Simulation summary

Task: estimate the r²SCAN result for Mg5Au4Ge [P4/mmm].
Answer: a-axis length 3.246 Å and cell length c 16.89 Å

Task: estimate the r²SCAN result for K_La (9-fold site) in La2Pt2Ge3 [P2_1/m] (1 in 8).
Answer: a-axis length 4.451 Å, length of lattice vector b 7.137 Å, cell length c 9.611 Å, doped-site bond distance d_avg, averaged over the 9 nearest neighbours 3.318 Å and relative variation of the volume per atom 0.666 %

Task: estimate the HSE result for Se_Br (site 2 of 5) in CsHf2Br9 [P2/c] (1 in 36).
Answer: a-axis length 10.71 Å, length of lattice vector b 7.403 Å, cell length c 13.49 Å, mean distance between the dopant and the closest atom 2.560 Å and relative variation of the volume per atom 1.872 %

Q: What does r²SCAN give for GaAl3N3P [Pm]?
A: The a-axis length is 5.363 Å, the length of lattice vector b is 3.297 Å and the cell length c is 5.738 Å.

Task: estimate the r²SCAN result for Ta4RhGa [I422].
Answer: a-axis length 6.333 Å, cell length c 5.057 Å, mass density 14.68 g/cm³, average nearest-neighbor distance 2.648 Å and average distance d_avg from Ga to the 10 nearest atoms 2.671 Å

Task: estimate the r²SCAN result for Ti4IrAu [P4/mmm].
Answer: a-axis length 3.038 Å and cell length c 10.50 Å

Task: estimate the r²SCAN result for I_Se in Y5SnSe4 [I4/m] (1 in 12).
Answer: a-axis length 9.327 Å, cell length c 5.906 Å, doped-site bond distance d_avg, averaged over the 6 nearest neighbours 3.183 Å and relative variation of the volume per atom 1.615 %

Q: What does r²SCAN give for Zn_Au (site 3 of 4) in Au4Ga3Sb3 [P3m1] (1 in 12)?
A: The a-axis length is 4.410 Å, the cell length c is 13.09 Å, the doped-site bond distance d_avg, averaged over the 8 nearest neighbours is 2.742 Å and the relative variation of the volume per atom is -0.313 %.

Q: What does r²SCAN give for ordered CoAl0.5Ga0.5 [Fm-3m]?
A: The a-axis length is 5.665 Å, the mass density is 7.840 g/cm³, the average nearest-neighbor distance is 2.453 Å and the average distance d_avg from Al to the 8 nearest atoms is 2.453 Å.

Q: What does r²SCAN give for Y2PtSi [Amm2]?
A: The a-axis length is 4.170 Å, the length of lattice vector b is 3.985 Å, the cell length c is 10.75 Å, the mass density is 7.454 g/cm³, the average nearest-neighbor distance is 2.806 Å and the shortest nearest-neighbor distance is 2.645 Å.

Q: What does r²SCAN give for Co substituting for Al (11-fold site) in IrAl3 [P63/mmc] (16.7% Co)?
A: The a-axis length is 4.133 Å, the cell length c is 7.842 Å, the doped-site bond distance d_avg, averaged over the 11 nearest neighbours is 2.652 Å and the relative variation of the volume per atom is -5.148 %.

Q: What does r²SCAN give for Pt_Pd in Y2PdAu3Al4 [P-4m2] (1 in 4)?
A: The a-axis length is 4.285 Å, the cell length c is 10.44 Å, the doped-site bond distance d_avg, averaged over the 4 nearest neighbours is 2.499 Å and the relative variation of the volume per atom is 0.010 %.